Computed values

1. Rh3In2S2 shandite: DFT (r2SCAN) unit-cell parameter a referred to hexagonal axes 5.635 Å, c (hexagonal axes) 13.611 Å
2. La-doped wurtzite AlN with La on 16.7% of cation sites, (0001)-oriented film at -2% biaxial strain, single Al40La8N48 special quasirandom structure: DFT (PBEsol) (remark: not checked against measurements) unit-cell edge length a 3.185 Å, unit-cell parameter c 5.262 Å
3. polar orthorhombic (Pca21) ZrO2 with Y on 6.25% of the cation sites and Ta on 6.25% of the cation sites, (001) film at +2% biaxial strain, one quasi-random Zr28Y2Ta2O64 cell: DFT-LDA (remark: not checked against measurements) unit-cell edge length a 5.320 Å, lattice constant b 5.124 Å, unit-cell parameter c 4.972 Å
4. rutile TiO2/HfO2 (100) superlattice, period of 1 + 3 cation planes, relaxed to zero stress, P2, referred to the parent rutile axes: DFT (PBEsol) (remark: not checked against measurements) unit-cell edge length a 4.766 Å, lattice parameter b 4.764 Å, c-axis length 3.179 Å, volume per f.u. 36.09 Å^3, largest cell-angle deviation Δθ_max from 90° 0.9 degrees
5. La–Al co-doped polar o-phase Hf0.5Zr0.5O2 (Pca2_1) with La on 6.25% and Al on 6.25% of cation sites, compensated by vacancies on 3.12% of O sites, zero stress, one Hf14Zr14La2Al2O62 special quasirandom structure (SQS): DFT (r2SCAN) (remark: not checked against measurements; the polar phase is strongly distorted) unit-cell edge length a 5.278 Å, lattice constant b 5.075 Å, unit-cell parameter c 5.116 Å
6. Ca-doped wurtzite ZnO with Ca on 50% of cation sites, zero stress, one Zn24Ca24O48 special quasirandom structure (SQS): DFT (r2SCAN) (remark: not checked against measurements) unit-cell edge length a 3.609 Å, unit-cell parameter c 4.991 Å
7. strontium-doped Hf0.75Zr0.25O2 in the polar Pca2_1 phase, Sr on 6.25% of cation sites with compensating V_O on 3.12% of O sites, zero stress, one Hf23Zr7Sr2O62 special quasirandom structure (SQS): r2SCAN+rVV10 (remark: not checked against measurements) unit-cell edge length a 5.266 Å, lattice constant b 5.031 Å, unit-cell parameter c 5.102 Å
8. Nb2B3 [Cmcm]: DFT (PBEsol) lattice parameter along the a axis 3.2821 Å, lattice parameter b 19.4154 Å, c-axis length 3.1163 Å
9. wurtzite AlN with Y on 16.7% of the cation sites, stress-free, one quasi-random Al40Y8N48 cell: hybrid DFT (HSE06) (remark: not checked against measurements) unit-cell edge length a 3.226 Å, unit-cell parameter c 5.067 Å
10. (Mg, Si)-codoped w-AlN with Mg on 25% and Si on 25% of cation sites, zero stress, one Al24Mg12Si12N48 special quasirandom structure (SQS): DFT-LDA (remark: not checked against measurements) unit-cell edge length a 3.108 Å, unit-cell parameter c 4.951 Å
11. ZrO2 in space group Pca2₁ (No. 29), (101) epitaxial film, in-plane biaxial strain 0%: DFT (PBEsol) (remark: not checked against measurements) unit-cell edge length a 5.256 Å, lattice constant b 5.051 Å, unit-cell parameter c 5.070 Å
12. wurtzite GaN with Gd on 4.17% of the cation sites, stress-free, one quasi-random Ga46Gd2N48 cell: DFT (PBEsol) (remark: not checked against measurements) unit-cell edge length a 3.209 Å, unit-cell parameter c 5.213 Å